HSE06+D3 predicts that VF5 (P4/n) (at 6 GPa) has a cell length a of 5.709 Å, a calculated density of 3.578 g/cm^3 and a maximum first-shell F–neighbour separation r_max of 1.722 Å.
PET-MAD-S 1.6 (machine-learned potential) predicts that CaIn2SiGe (C2/m) (remark: without LO-TO splitting) has a highest-frequency Γ mode without LO–TO splitting of 288 cm-1.